First-principles data

## SnGeO<sub>4</sub> in Cmmm, no. 65
PBE results
lowest optical phonon at the zone centre (negative if imaginary): 117.4 cm⁻¹

## Ba<sub>2</sub>ZrTiO<sub>6</sub> in Amm2, no. 38, -2% (100) biaxial strain
rigid-ion Morse (force field) results
remark: doubtful
lowest optical phonon at the zone centre (negative if imaginary): 108.3 cm⁻¹